| crystal | space group | case | functional | total energy per atom referenced to zero strain [meV per atom] | direction-averaged in-plane stress σip (positive for tension) [GPa] |
|---|---|---|---|---|---|
| Cd4MgSe5 | R3m, No. 160 | (0001)-plane biaxial strain: -1.2% | LDA | 2.274 | -1.113 |